Calculated properties

Q: What does DFT-r2SCAN give for tetragonal Pd3Ge (space group No. 140)?
A: The formation energy from the elements is -0.4 eV/atom.

Task: estimate the r2SCAN+rVV10 result for Ca3In2As4 (space group Pnnm).
Answer: formation energy from the elements -1.0 eV/atom

Task: estimate the DFT-HSE06 result for tetragonal SrTiN2 (space group No. 129).
Answer: formation energy from the elements -1.5 eV/atom

Q: What does r2SCAN+rVV10 give for monoclinic NiAsSe3 (space group No. 12)?
A: The formation energy from the elements is -0.2 eV/atom.

Q: What does DFT-HSE06 give for tetragonal double perovskite Sr2CdWO6?
A: The formation energy from the elements is -2.4 eV/atom.

Q: What does r2SCAN+U+rVV10 give for monoclinic Ni5(TeO3)4Cl2 (space group No. 15)?
A: The formation energy from the elements is -1.2 eV/atom.

Task: estimate the r2SCAN+rVV10 result for tetragonal AgIn5Se8 (space group No. 111).
Answer: formation energy from the elements -0.6 eV/atom

Q: What does DFT-r2SCAN give for Mn5Ga (space group Cmmm)?
A: The formation energy from the elements is -0.1 eV/atom.

Q: What does DFT-HSE06 give for monoclinic Cu2InSe2S (space group No. 12)?
A: The formation energy from the elements is -0.4 eV/atom.

Q: What does vdW-DF3-opt2 give for rhombohedral ScSbSe3 (space group No. 160)?
A: The formation energy from the elements is -1.0 eV/atom.

Q: What does DFT-r2SCAN give for orthorhombic ZrNbO4F (space group No. 17)?
A: The formation energy from the elements is -3.2 eV/atom.

Q: What does DFT-r2SCAN give for La5GaSn2 (space group I4/mcm)?
A: The formation energy from the elements is -0.7 eV/atom.